CaSb3O7 (Pnma) | G₀W₀@r2SCAN | band narrowing at EF from r2SCAN to G0W0: -9 % | G0W0 occupied bandwidth (r2SCAN starting point): 6.97 eV | Z(EF) from r2SCAN-based G0W0: 0.528
WC-type ZrTe | G₀W₀@r2SCAN | band narrowing at EF from r2SCAN to G0W0: -2 % | G0W0 occupied bandwidth (r2SCAN starting point): 7.24 eV | Z(EF) from r2SCAN-based G0W0: 0.713